Ba3LaTe4 (space group Cmmm), K_{Ba} (site 1 of 2), 1 in 12 by r²SCAN => N(E) within ~0.4 eV of E_F 0.388 states/eV per atom
Hf2Ir2Co2InAl (space group P-4m2), Zn_{Co}, 1 in 8 by PBEsol (remark: doubtful) => N(E) within ~0.4 eV of E_F 0.458 states/eV per atom, spin polarization around the Fermi energy 11.98 %, total spin moment per cell 6.191 μ_B, largest local spin magnetic moment μ_spin 1.058 μ_B
SrCu2Al3 (space group Cmcm) by r2SCAN+D3(BJ)-ATM+SOC => N(E) within ~0.4 eV of E_F 0.214 states/eV per atom
TiWMn4 (space group F-43m), Mg substituting for Ti, 1 in 4 by AM05 => N(E) within ~0.4 eV of E_F 1.387 states/eV per atom
Au3AgSn2 (space group Cmcm) by HSE12s => N(E) within ~0.4 eV of E_F 0.325 states/eV per atom
PdNiGe (space group P4/nmm), Al_{Pd}, 1 in 8 by HSE06 => N(E) within ~0.4 eV of E_F 0.273 states/eV per atom
In3Al2N4As (space group Cm), Pb_{Al} (next to 1 N), 1 in 6 by HSEsol => N(E) within ~0.4 eV of E_F 0.083 states/eV per atom
Co7Cu (space group R-3m), Fe substituting for Co (site 4 of 4), 3.57% Fe by r2SCAN+rVV10 => N(E) within ~0.4 eV of E_F 0.723 states/eV per atom, spin polarization around the Fermi energy -61.66 %, total spin moment per cell 51.84 μ_B, largest local spin magnetic moment μ_spin 2.967 μ_B
TaPd2Cu (space group P4/mmm) by PBEsol => N(E) within ~0.4 eV of E_F 0.610 states/eV per atom
TiTaC2 (space group R-3m) by r2SCAN+SOC => N(E) within ~0.4 eV of E_F 0.266 states/eV per atom
V3Ga2N (space group P4132), F_{N}, 1 in 4 by HSE06 => N(E) within ~0.4 eV of E_F 0.391 states/eV per atom
AlB2-type YB2, Ir_{Y}, 1 in 8 by r²SCAN => N(E) within ~0.4 eV of E_F 0.203 states/eV per atom
Ca8As5S (space group I-4) by LDA => N(E) within ~0.4 eV of E_F 0.487 states/eV per atom
ZrPtGa (space group P-62m) by mTASK => N(E) within ~0.4 eV of E_F 0.252 states/eV per atom
ScFeCo2C (space group P4/mmm) by HISS => N(E) within ~0.4 eV of E_F 0.154 states/eV per atom, spin polarization around the Fermi energy -22.52 %, largest local spin magnetic moment μ_spin 2.607 μ_B
Ru2In3Pb (space group Fmmm) by PBEsol => N(E) within ~0.4 eV of E_F 0.579 states/eV per atom, arithmetic mean of the Voigt and Reuss shear moduli 54.67 GPa, E_Hill 140.4 GPa, maximum zone-centre vibrational frequency of the computational cell 235.7 cm-1, Voigt-Reuss-Hill Poisson ratio ν_VRH 0.284, speed of sound (longitudinal, polycrystalline) 4.297 km/s